DFT results

Compound & Space group & System & Functional & Remark & Result \\
\hline
SiC & P63mc & recoiling C atom, 4H polytype, on one of the polytype's inequivalent sites, bonded to 4 Si, 192-atom cell at 0 K, kicked about 3° off [000-1], 3° from pointing at a bonded neighbour, on a line that passes 0.1 Å from the Si atom 1.9 Å ahead, one trajectory after a recoil of 97.2 eV & r2SCAN molecular dynamics & - & E_kin of the PKA at 271.62 fs 0.50 eV; E_kin of the PKA at 404.99 fs 0.88 eV \\
C & Fd-3m & B on C's site next to Si on C's site, charge +1, atom: C with 1 B at 1.53 Å and 3 C at 1.53 to 1.61 Å, 1.5 Å from the defect & PBEsol ΔSCF on r2SCAN geometries & such values missed their lab check; one k-point can split like atoms by about 0.3 eV; less sure, as charge may have moved towards the hole & C 1s core-electron binding energy shift (ΔCEBE) relative to the pristine lattice 0.39 eV \\
bare Rh(111) surface & - & reaction AlMe2(OiPr) → AlMe(OiPr)* + Me* (dissociative adsorption), in-plane supercell area 0.99 nm² & r2SCAN+rVV10 & r2SCAN+rVV10's magnetism here may be an artefact & zero-point correction to ΔE_rxn, from the separated reactants to the product -0.02 eV \\
reaction Ru(C6H6)(chd)* → Ru(C6H6)* + chd* on Ru(10-15) precovered with 5.9 NH per nm² & - & 1.69 nm² cell, chd: 1,3-cyclohexadiene & RPBE//rev-vdW-DF2 & the barrier may be far too high, as the path may not begin at the reactant's lowest pose; the layer rearranges into a higher form than its reference, and a lower one may exist; the search may have missed a lower arrangement of the layer; DFT didn't follow the whole path & ETS − E(gas-phase reactant) 2.00 eV \\
Pb replacing Au at the Σ7 (321)[-111] symmetrical tilt grain boundary in face-centred cubic Au & - & GB coverage: 1 Pb/(0.32 nm²), loading: tension along the GB normal, T: 0 K, lateral lattice: fixed, bicrystal: 44 sites, min. width: 5.1 Å, GB spacing: 12 Å, strain reference: clean bicrystal length & r2SCAN meta-GGA & - & Au–Au distance across the most strained bond at 0% strain 3.07 Å; maximum void radius (center to nearest nucleus) at 0% strain 2.2 Å; maximum void radius (center to nearest nucleus) at 18% strain 2.6 Å; greatest lateral slip between neighboring atoms at 18% applied strain 3.6 Å \\
substitutional rhenium on an tantalum site in a-TaB2 & - & site-averaged & r2SCAN meta-GGA & a learned potential made the glass & QTAIM charge of Re 0.32 e; Bader atomic volume of Re 15.0 Å³; atomic magnetic moment of Re 0 μB; nearest-neighbor distance of Re 2.17 Å \\
zinc substituting for aluminum near the interface of amorphous Al2O3 on amorphous InGaZn4O7 & - & a-Al2O3 side, 0.1 Å from interface 2, site with 4 O nearest neighbors & TASK & one site in one model; one charge is only metastable; the glass itself may hold the carrier; the same calculation in HSE06 missed its lab check & Et − Ev (0/-1), a-InGaZn4O7 -0.05 eV \\
gas-phase ligand-exchange reaction ScBr3 + In(CH3)3 → Sc(CH3)Br2 + In(CH3)2Br & - & - & PBE0-D3(BJ)//ωB97X-D3(BJ) & not checked against measurements & ΔHr(T = 298 K) 36.3 kJ mol⁻¹ \\
amorphous GaZnO_x (Ga/Zn = 1/5) & - & O atom (bonded to 4 Zn at 1.94 to 2.07 Å), defect-free, melt-quenched sample 4 & r2SCAN with semicore states & such values missed their lab check; a learned potential made the glass & electric quadrupole coupling constant C_Q of the O-17 nucleus -1.59 MHz \\
α-Al2O3(0001) surface without adsorbates & - & band of the Al-O stretch of O bonded to two Al and Hf (one mode per cell) at the reacting site after the step HfCl4 → HfCl3* + Cl*, 1.4 nm² per periodic cell & rev-vdW-DF2 & not checked against measurements; other bonds also changed, which the equation doesn't show; the product may have lower forms; less sure, as it couples to atoms that were held & infrared intensity per cell for polarization perpendicular to the surface 57 km/mol \\
reaction Al(CH3CH(CH2)CH3)I2* → Al(CH3CH(CH2)CH3)I* + I* on Al/Cu-terminated θ-CuAl2(101) & - & - & harmonic transition-state theory on r2SCAN+rVV10//rev-vdW-DF2 & the same calculation in rev-vdW-DF2 missed its lab check on barriers & base-10 logarithm of the forward reaction rate constant in s⁻¹ at 200 °C 12.3; base-10 logarithm of the forward reaction rate constant in s⁻¹ at 300 °C 12.3; base-10 logarithm of the forward reaction rate constant in s⁻¹ at 400 °C 12.3; log10(k_rev/s⁻¹) at 300 °C, per site at unit coverages 11.4; log10 of the reactive sticking probability at 300 °C 0.0 \\
NH3 adsorbed on Mo(321) already carrying 10.8 F adatoms per square nanometre & - & slab cell with a surface area of 1.11 nm² & rev-vdW-DF2 & - & minimum adsorbate–surface N–Mo distance 2.36 Å; longest nitrogen-hydrogen bond length in the adsorbate 1.03 Å \\
Si-site Cl substitution at the coincidence interface joining tetragonal MoSi2(110) to N-terminated wurtzite AlN(000-1) & - & one solute per 0.71 nm² of interface, lattice-matched at 4:9 surface cells with a 0.1° twist, mismatch strain of -2.8% and -3.1% taken up by AlN & DFT (PBEsol) & the same calculation in r2SCAN missed its lab check; an idealized interface, with no sites tried inside the AlN; the conductor would break within itself first; the fracture surfaces are metastable & solute-induced change in the work of separation per solute atom in the Rice-Wang model, solute on the MoSi2 side after fracture (negative = embrittling) -3.34 eV \\
wurtzite GaN & - & Ca–S defect pair (Ca_{Ga}–S_{N}), charge +1, spin 1/2, about Cs symmetry, nucleus: S with 3 Ga at 2.23 to 2.24 Å and 1 Ca at 2.53 Å, part of the defect, 3.55 Å from the atom with the most spin & HSE06 hybrid DFT & the isotropic part lacks core polarization & ³³S principal hyperfine coupling constant of smallest magnitude -0.78 MHz; ³³S A-tensor eigenvalue with the middle absolute value -0.78 MHz; largest-magnitude principal component of A(³³S) 1.05 MHz \\
hydroxylated (001) face of monoclinic-phase ZrO2 bearing 7.5 bridging OH groups per square nanometer & - & C atom (in C5H7O2; bonded to O and 2 C; one of 2 alike) of reacted acetylacetone (enol) (split into C5H7O2 (on Zr) and H (on O)), coverage = 0.93/nm2 & HSE06 ΔSCF on r2SCAN+rVV10 geometries & its lab check passed, but had no case like this; other products may be lower & C 1s binding energy (referenced to the vacuum level of the adsorbate-free surface, calibrated to one measured line) 291.98 eV \\
Nb at the Rh(111)/TaN(0001) coincidence interface with Ta-terminated WC-type TaN & - & one solute per 1.00 nm² of interface, lattice-matched at 16:13 surface cells with a 13.9° twist, mismatch strain of 1.5% and 1.5% taken up by TaN & r2SCAN meta-GGA & this method missed its lab check; an idealized interface, with no sites tried inside the TaN; the host has moments that may be an artifact; the conductor would break within itself first & Rice-Wang strengthening energy per solute atom (positive = strengthening, negative = embrittling), solute remaining on the Rh surface -0.49 eV; change in ideal work of separation per area, solute remaining on the Rh surface -0.08 J/m² \\